DFT results

slab of GaN with SiO2-covered polar faces, O atom (bonded to 1 Si at 1.59 Å and 1 Ga at 1.80 Å with an angle of 126°; 4.1 Å from the defect's centre; 0.9 Å into the amorphous SiO2 from the interface at the Ga face (0001) of GaN) at an N vacancy with added O (charge 0; spin moment 1 μB; 1.4 Å into the GaN from the interface at the Ga face (0001) of GaN) in a stack
functional: r2SCAN ΔSCF on HSE06 geometries
remark: atoms' shifts narrowly missed their lab check; one small model of the interface; the mean of any spin-split line
O 1s binding energy shift relative to the average inside the defect-free amorphous SiO2: -1.62 eV

non-crystalline Ga-Zn oxide of metal composition Ga:Zn = 1:5, O atom (neighbours Ga at 1.80 Å (which has 3 O), Ga at 1.86 Å (4 O), Zn at 1.99 Å (4 O); 2.76 Å from the defect) at an O vacancy (charge +2; the missing O was bonded to 2 Ga and 1 Zn; nearest metals Ga at 2.1 Å, Zn at 2.6 Å, Zn at 3.0 Å, Ga at 3.3 Å and Zn at 3.4 Å)
functional: r2SCAN ΔSCF
remark: not checked against measurements; a learned potential made the glass; without the cell's charged background, about 0.2 eV higher per unit of positive charge
oxygen 1s core-level binding energy minus its mean value in the film without defects: 0.87 eV

non-crystalline In-Ga oxide of metal composition In:Ga = 2:1, O atom (neighbours In at 2.08 Å (which has 5 O), In at 2.18 Å (6 O), In at 2.18 Å (6 O), In at 2.25 Å (6 O)), sample 4, generated by quenching, no defect introduced
functional: LAK ΔSCF on r2SCAN geometries
remark: not checked against measurements; a learned potential made the glass
oxygen 1s core-level binding energy minus its mean value in the film without defects: 0.45 eV

non-crystalline Ga-Zn oxide of metal composition Ga:Zn = 1:2, O atom (neighbours Ga at 1.87 Å (which has 4 O), Ga at 1.88 Å (4 O), Ga at 1.91 Å (4 O)), sample 3, generated by quenching, no defect introduced
functional: LAK ΔSCF on r2SCAN geometries
remark: not checked against measurements; a learned potential made the glass
oxygen 1s core-level binding energy minus its mean value in the film without defects: 1.08 eV

amorphous In-Ga-Zn oxide (In:Ga:Zn = 1:3:2), O atom (neighbours Zn at 1.89 Å (which has 4 O), Ga at 1.90 Å (5 O), Ga at 1.99 Å (3 O); 3.13 Å from the defect) at an O vacancy holding one H (charge -1; as H on metal; the missing O was bonded to 2 Ga and 1 Zn; nearest metals Ga at 1.5 Å, Ga at 1.6 Å, Zn at 2.0 Å, Ga at 3.5 Å and Zn at 3.5 Å)
functional: HSE06 ΔSCF on r2SCAN geometries
remark: not checked against measurements; a learned potential made the glass; metals trap two of the electrons, and in HSE06 such forms are almost never as stable as charge +1; without the cell's charged background, about 0.2 eV higher per unit of positive charge
oxygen 1s core-level binding energy minus its mean value in the film without defects: -0.81 eV

alpha-quartz germanium(IV) oxide, fluorine on the oxygen site next to yttrium on the germanium site, charge 0, atom: O with 1 Ge at 1.71 Å and 1 Y at 2.08 Å, 2.1 Å from the defect
functional: r2SCAN ΔSCF
remark: such values missed their lab check
O 1s core-level binding energy shift from the defect-free crystal: -1.57 eV
initial-state contribution to the O 1s core-level shift relative to the perfect crystal: -1.46 eV
core-hole screening component of the oxygen 1s XPS chemical shift vs. the defect-free crystal: -0.11 eV

amorphous In-Zn oxide (In:Zn = 5:1), O atom (neighbours Zn at 2.04 Å (which has 4 O), In at 2.07 Å (5 O), In at 2.16 Å (6 O), In at 2.52 Å (6 O); 2.38 Å from the defect) at an O vacancy (charge +2; the missing O was bonded to 4 In; nearest metals In at 2.4 Å, In at 2.4 Å, In at 2.5 Å, In at 2.6 Å and Zn at 3.7 Å)
functional: HSE06 ΔSCF on r2SCAN geometries
remark: not checked against measurements; a learned potential made the glass; without the cell's charged background, about 0.2 eV higher per unit of positive charge
oxygen 1s core-level binding energy minus its mean value in the film without defects: 0.05 eV

GeO2 on (001)-oriented Ge, O atom (bonded to 2 Ge at 1.74 to 1.76 Å with an angle of 128°; 4.2 Å from the defect's centre; at the interface) at a Ge dangling bond (backed by three Ge) (charge 0; spin moment 1 μB; 1.4 Å into the Ge from the interface) in a stack
functional: r2SCAN ΔSCF on HSE06 geometries
remark: atoms' shifts narrowly missed their lab check; one small model of the interface; the mean of any spin-split line
O 1s binding energy shift relative to the average inside the defect-free amorphous GeO2: -0.72 eV

4H-carborundum, oxygen on the carbon site next to a silicon-on-carbon antisite, 4H polytype, charge 0, on the C site with 4 Si at 1.89 Å, atom: O with 2 Si at 1.67 Å, part of the defect
functional: r2SCAN ΔSCF
remark: such values missed their lab check
O 1s core-level binding energy shift relative to substitutional O on the C site in charge state +2: -2.81 eV
initial-state O 1s binding-energy shift with respect to the O_C defect with charge +2: -3.39 eV
final-state contribution to the O 1s core-level shift relative to O on the C site in charge state +2: 0.58 eV

ruthenium (0001) bearing a complete H adlayer in the fcc positions, O atom (in a molecule with no bond to the surface; bonded to C and Al) of intact adsorbed AlMe2(OiPr), surface coverage 0.99 nm⁻²
functional: r2SCAN ΔSCF on r2SCAN+rVV10 geometries
remark: not checked against measurements; at best metastable, as a reacted form is lower
core-level O 1s binding-energy shift (relative to O bonded to C and Al in gaseous AlMe2(OiPr), after adding the adsorbate-free surface's work function): -1.42 eV
initial-state part of the O 1s shift (relative to O bonded to C and Al in gaseous AlMe2(OiPr), after adding the adsorbate-free surface's work function): 0.30 eV
final-state (screening) part of the O 1s shift (relative to O bonded to C and Al in gaseous AlMe2(OiPr), after adding the adsorbate-free surface's work function): -1.72 eV

a-SiO2-coated a-InGaZnO4, O atom (bonded to 1 Si at 1.63 Å and 2 In at 2.19 to 2.44 Å; 3.4 Å from the defect's centre; 1.8 Å into the amorphous InGaZnO4 from the interface) at an O vacancy with added N (charge -1; 1.3 Å into the amorphous InGaZnO4 from the interface) in a stack
functional: PBEsol ΔSCF on HSE06 geometries
remark: atoms' shifts narrowly missed their lab check; one small model of the interface
O 1s BE shift vs. the same atom without the defect: -0.52 eV
initial-state O 1s binding energy shift relative to the same atom in the defect-free structure: -0.41 eV
final-state term of ΔE_B(O 1s) relative to the same atom in the defect-free model: -0.11 eV

α-cristobalite SiO2(101) surface with 4.9 single silanol groups per nm², O atom (in C4H10GaO3; bonded to O and C) of the adsorbed product of the step O-GaEt2* + O3 → O-GaEt(OOOEt)* (earlier: GaEt3 binds at O-H and loses Et as C2H6), surface coverage 0.61 nm⁻²
functional: r2SCAN ΔSCF on r2SCAN+rVV10 geometries
remark: not checked against measurements; the product may have lower forms
ΔBE(O 1s) vs. O bonded to O in O3(g): -3.06 eV
O 1s BE shift due to initial-state effects (reference: O attached to one O in an isolated O3 molecule): -1.43 eV
final-state contribution to the O 1s core-level shift relative to O bonded to O in gas-phase O3: -1.63 eV

amorphous Ga-Zn oxide (Ga:Zn = 2:1), O atom (of a hydroxyl; neighbours Ga at 1.86 Å (which has 4 O), Ga at 2.00 Å (5 O); H at 0.979 Å; 0.98 Å from the defect) at interstitial H (charge -1; as a hydroxyl; nearest metals Ga at 2.4 Å, Ga at 2.6 Å, Ga at 2.9 Å, Zn at 3.0 Å and Ga at 3.1 Å)
functional: r2SCAN ΔSCF
remark: a learned potential made the glass; metals trap two of the electrons; without the cell's charged background, about 0.2 eV higher per unit of positive charge
oxygen 1s core-level binding energy minus its mean value in the film without defects: 1.63 eV

amorphous In-Ga-Zn-O (In:Ga:Zn = 3:2:1), O atom (neighbours Zn at 2.09 Å (which has 3 O), In at 2.11 Å (5 O), In at 2.11 Å (5 O), In at 2.33 Å (6 O); 2.56 Å from the defect) at interstitial H (charge -1; as H on metal; nearest metals Zn at 1.6 Å, In at 1.9 Å, In at 2.8 Å, Ga at 3.1 Å and In at 3.4 Å)
functional: LAK ΔSCF on r2SCAN geometries
remark: not checked against measurements; a learned potential made the glass; usually not the lowest form at this charge; includes a lasting rearrangement of the glass; without the cell's charged background, about 0.2 eV higher per unit of positive charge
oxygen 1s core-level binding energy minus its mean value in the film without defects: 0.10 eV

periclase (magnesium monoxide), aluminum on the magnesium site next to a magnesium vacancy, charge -1, atom: O with 5 Mg at 1.98 to 2.05 Å, 2.2 Å from the defect
functional: PBEsol ΔSCF on r2SCAN geometries
remark: such values missed their lab check
O 1s core-level binding energy shift from the defect-free crystal: -1.09 eV

amorphous Al2O3 on β-Ga2O3(-201), O atom (bonded to 3 Al at 1.80 to 1.88 Å; 2.5 Å from the defect's centre; 1.9 Å into the amorphous Al2O3 from the interface) at an O vacancy (charge 0; 1.0 Å into the amorphous Al2O3 from the interface) in a stack
functional: r2SCAN ΔSCF on HSE06 geometries
remark: atoms' shifts narrowly missed their lab check; one small model of the interface; the glass has partly ordered
O 1s BE shift vs. the same atom without the defect: 0.06 eV